Computed values

La2MnO6 in C2/c (300 K) was studied in r2SCAN+U, where its lattice thermal conductivity within one 100 nm grain (a) equals 1.8 W/(m K), its lattice thermal conductivity within one 100 nm grain (b) equals 2.6 W/(m K) and its lattice thermal conductivity within one 100 nm grain (c) equals 2.9 W/(m K). BiFe2ScO6 in R3 (300 K) was studied in r2SCAN+U, where its lattice thermal conductivity within one 100 nm grain (a) equals 2.7 W/(m K), its lattice thermal conductivity within one 100 nm grain (b) equals 2.7 W/(m K) and its lattice thermal conductivity within one 100 nm grain (c) equals 2.4 W/(m K). DyTiO3Cl in C2/m (600 K) was studied in r2SCAN, where its lattice thermal conductivity within one 100 nm grain (a) equals 1.9 W/(m K), its lattice thermal conductivity within one 100 nm grain (b) equals 2.8 W/(m K) and its lattice thermal conductivity within one 100 nm grain (c) equals 1.1 W/(m K). KNaMg2Si4O10F2 in C2/m (at 300 K) was studied in r2SCAN, where its lattice thermal conductivity within one 100 nm grain (a) equals 9.8 W/(m K), its lattice thermal conductivity within one 100 nm grain (b) equals 9.8 W/(m K) and its lattice thermal conductivity within one 100 nm grain (c) equals 1.0 W/(m K). Within r2SCAN+U+rVV10, CrI3 in R-3 (300 K) is found to have a lattice thermal conductivity within one 100 nm grain (a) of 2.4 W/(m K), a lattice thermal conductivity within one 100 nm grain (b) of 2.4 W/(m K) and a lattice thermal conductivity within one 100 nm grain (c) of 0.43 W/(m K). YO2 in P-1 (300 K) was studied in r2SCAN, where its lattice thermal conductivity within one 100 nm grain (a) equals 4.9 W/(m K), its lattice thermal conductivity within one 100 nm grain (b) equals 3.5 W/(m K) and its lattice thermal conductivity within one 100 nm grain (c) equals 3.6 W/(m K). La2NiTiO6 in P21/c (at 600 K) was studied in r2SCAN+U, where its lattice thermal conductivity within one 100 nm grain (a) equals 1.9 W/(m K), its lattice thermal conductivity within one 100 nm grain (b) equals 1.7 W/(m K) and its lattice thermal conductivity within one 100 nm grain (c) equals 1.9 W/(m K). Within r2SCAN, Y3InO6 in Cmc21 (at 300 K) is found to have a lattice thermal conductivity within one 100 nm grain (a) of 2.5 W/(m K), a lattice thermal conductivity within one 100 nm grain (b) of 2.4 W/(m K) and a lattice thermal conductivity within one 100 nm grain (c) of 3.5 W/(m K). K3NpO4(O2) in P21/c (at 300 K) was studied in r2SCAN, where its lattice thermal conductivity within one 100 nm grain (a) equals 1.2 W/(m K), its lattice thermal conductivity within one 100 nm grain (b) equals 1.3 W/(m K) and its lattice thermal conductivity within one 100 nm grain (c) equals 1.0 W/(m K). Within r2SCAN+U, MnOF in P41212 (600 K) is found to have a lattice thermal conductivity within one 100 nm grain (a) of 4.2 W/(m K), a lattice thermal conductivity within one 100 nm grain (b) of 4.2 W/(m K) and a lattice thermal conductivity within one 100 nm grain (c) of 5.8 W/(m K). Ba2CuWO6 in I4/mmm (600 K) was studied in r2SCAN, where its lattice thermal conductivity within one 100 nm grain (a) equals 2.7 W/(m K), its lattice thermal conductivity within one 100 nm grain (b) equals 2.7 W/(m K) and its lattice thermal conductivity within one 100 nm grain (c) equals 1.6 W/(m K). BaPt(AsO4)2 in P-3 (at 300 K) was studied in r2SCAN, where its lattice thermal conductivity within one 100 nm grain (a) equals 2.0 W/(m K), its lattice thermal conductivity within one 100 nm grain (b) equals 2.0 W/(m K) and its lattice thermal conductivity within one 100 nm grain (c) equals 1.1 W/(m K). arsenopyrite-type FeAsTe (300 K) was studied in r2SCAN, where its lattice thermal conductivity within one 100 nm grain (a) equals 8.5 W/(m K), its lattice thermal conductivity within one 100 nm grain (b) equals 9.6 W/(m K) and its lattice thermal conductivity within one 100 nm grain (c) equals 9.6 W/(m K). Within r2SCAN+rVV10, MnSbSe4 in P2/m (300 K) (remark: metallic, and in good metals electrons carry most of the heat; the lattice part leaves out scattering by electrons, so may be too high) is found to have a lattice thermal conductivity within one 100 nm grain (a) of 0.65 W/(m K), a lattice thermal conductivity within one 100 nm grain (b) of 6.8 W/(m K) and a lattice thermal conductivity within one 100 nm grain (c) of 5.5 W/(m K). CsHoCdTe3 in Cmcm (300 K) was studied in r2SCAN+rVV10, where its lattice thermal conductivity within one 100 nm grain (a) equals 1.3 W/(m K), its lattice thermal conductivity within one 100 nm grain (b) equals 0.37 W/(m K) and its lattice thermal conductivity within one 100 nm grain (c) equals 0.96 W/(m K). Within r2SCAN, Al2Sn(BO3)2F2 in I41/amd (600 K) is found to have a lattice thermal conductivity within one 100 nm grain (a) of 1.9 W/(m K), a lattice thermal conductivity within one 100 nm grain (b) of 1.9 W/(m K) and a lattice thermal conductivity within one 100 nm grain (c) of 1.6 W/(m K). Within r2SCAN, PdCrTiO6 in P42nm (at 600 K) is found to have a lattice thermal conductivity within one 100 nm grain (a) of 3.0 W/(m K), a lattice thermal conductivity within one 100 nm grain (b) of 3.0 W/(m K) and a lattice thermal conductivity within one 100 nm grain (c) of 2.4 W/(m K). Cd3PCl3 in P-3m1 (300 K) was studied in r2SCAN+rVV10, where its lattice thermal conductivity within one 100 nm grain (a) equals 0.79 W/(m K), its lattice thermal conductivity within one 100 nm grain (b) equals 0.79 W/(m K) and its lattice thermal conductivity within one 100 nm grain (c) equals 0.52 W/(m K). Within r2SCAN, γ-Er2Si2O7 (600 K) is found to have a lattice thermal conductivity within one 100 nm grain (a) of 2.4 W/(m K), a lattice thermal conductivity within one 100 nm grain (b) of 2.2 W/(m K) and a lattice thermal conductivity within one 100 nm grain (c) of 2.5 W/(m K). Hg2GeSiP4 in I-4 (at 600 K) was studied in r2SCAN, where its lattice thermal conductivity within one 100 nm grain (a) equals 0.82 W/(m K), its lattice thermal conductivity within one 100 nm grain (b) equals 0.82 W/(m K) and its lattice thermal conductivity within one 100 nm grain (c) equals 0.72 W/(m K). YbCl2 in Pbca (300 K) was studied in r2SCAN, where its lattice thermal conductivity within one 100 nm grain (a) equals 1.3 W/(m K), its lattice thermal conductivity within one 100 nm grain (b) equals 0.80 W/(m K) and its lattice thermal conductivity within one 100 nm grain (c) equals 1.1 W/(m K). PSe in P21/c (300 K) was studied in r2SCAN+rVV10, where its lattice thermal conductivity within one 100 nm grain (a) equals 0.30 W/(m K), its lattice thermal conductivity within one 100 nm grain (b) equals 1.3 W/(m K) and its lattice thermal conductivity within one 100 nm grain (c) equals 0.26 W/(m K). Within r2SCAN, Pr2TiO5 in Pnma (at 300 K) is found to have a lattice thermal conductivity within one 100 nm grain (a) of 2.4 W/(m K), a lattice thermal conductivity within one 100 nm grain (b) of 5.0 W/(m K) and a lattice thermal conductivity within one 100 nm grain (c) of 2.0 W/(m K). V7S8 in P-1 (600 K) was studied in r2SCAN, where its lattice thermal conductivity within one 100 nm grain (a) equals 2.8 W/(m K), its lattice thermal conductivity within one 100 nm grain (b) equals 2.8 W/(m K) and its lattice thermal conductivity within one 100 nm grain (c) equals 3.6 W/(m K). Ba4Te3Se in Pmmm (600 K) was studied in r2SCAN+rVV10, where its lattice thermal conductivity within one 100 nm grain (a) equals 1.6 W/(m K), its lattice thermal conductivity within one 100 nm grain (b) equals 1.7 W/(m K) and its lattice thermal conductivity within one 100 nm grain (c) equals 1.6 W/(m K). Within r2SCAN, CaTm2S4 in Pnma (600 K) is found to have a lattice thermal conductivity within one 100 nm grain (a) of 1.1 W/(m K), a lattice thermal conductivity within one 100 nm grain (b) of 2.2 W/(m K) and a lattice thermal conductivity within one 100 nm grain (c) of 0.97 W/(m K). Within r2SCAN, InNbO4 in Pnc2 (300 K) is found to have a lattice thermal conductivity within one 100 nm grain (a) of 6.5 W/(m K), a lattice thermal conductivity within one 100 nm grain (b) of 5.8 W/(m K) and a lattice thermal conductivity within one 100 nm grain (c) of 4.3 W/(m K). Within r2SCAN, Sc2InIrO8 in Cmmm (600 K) is found to have a lattice thermal conductivity within one 100 nm grain (a) of 4.1 W/(m K), a lattice thermal conductivity within one 100 nm grain (b) of 2.9 W/(m K) and a lattice thermal conductivity within one 100 nm grain (c) of 3.9 W/(m K). CrVF6 in R-3 (600 K) was studied in r2SCAN+U, where its lattice thermal conductivity within one 100 nm grain (a) equals 4.7 W/(m K), its lattice thermal conductivity within one 100 nm grain (b) equals 4.7 W/(m K) and its lattice thermal conductivity within one 100 nm grain (c) equals 6.5 W/(m K). PdSnSe3 in C2/m (300 K) was studied in r2SCAN+rVV10, where its lattice thermal conductivity within one 100 nm grain (a) equals 0.72 W/(m K), its lattice thermal conductivity within one 100 nm grain (b) equals 10 W/(m K) and its lattice thermal conductivity within one 100 nm grain (c) equals 0.59 W/(m K). Within r2SCAN+U, BiNiO3 in R3 (300 K) is found to have a lattice thermal conductivity within one 100 nm grain (a) of 3.2 W/(m K), a lattice thermal conductivity within one 100 nm grain (b) of 3.2 W/(m K) and a lattice thermal conductivity within one 100 nm grain (c) of 2.8 W/(m K). Within r2SCAN, SiPN3 in P21 (300 K) is found to have a lattice thermal conductivity within one 100 nm grain (a) of 33 W/(m K), a lattice thermal conductivity within one 100 nm grain (b) of 35 W/(m K) and a lattice thermal conductivity within one 100 nm grain (c) of 39 W/(m K).